orthorhombic Ti$_2$ZrGeO$_8$ in Cmm2 by optB88-vdW => calculated maximum gap around the Fermi energy 1.635 eV, calculated E$_{gap}$ (HOMO-LUMO) 1.635 eV
monoclinic Sn$_2$RhCa in P2$_1$/m by N12 => DOS within ~0.4 eV of E$_F$ 0.420 states/eV per atom
monoclinic Zn$_6$Pt$_5$Rh in P2/m, $\mathrm{V_{Pt}}$[0] center (next to 4 Pt and 8 Zn), 24-atom cell, chemical potentials of the pure elements by DFT-LDA (remark: doubtful: it includes the strain energy of another functional's geometry) => defect formation enthalpy ΔH$_f$ 1.66 eV
Ni3ZnAl2 in P4/mmm, (110) surface, 6.1 Å film by HISS => workfunction 4.90 eV
monoclinic OsK$_2$Cs$_2$O$_4$ in C2/m by GGA-PBEsol => electron effective mass 1.79 m_0
tetragonal Ni$_{14}$FeSi in P4/mmm, $\mathrm{Si_{Ni}}$[0] center (site 3 of 5), 32-atom cell, chemical potentials of the pure elements by GGA-PBEsol => defect formation enthalpy ΔH$_f$ -1.84 eV
triclinic Zn$_{11}$HfMg in P-1, $\mathrm{Ag_{Zn}}$ center (site 5 of 7), 1 out of 22 by r2SCAN meta-GGA => ΔE$_{sub}$ 0.14 eV
CuAuLa$_2$, film with its surfaces parallel to the (110) planes, slab thickness of about 8 Å, indexed in the ordered cell, Au atoms nearest the surface replaced with Ag by mBEEF => workfunction 2.99 eV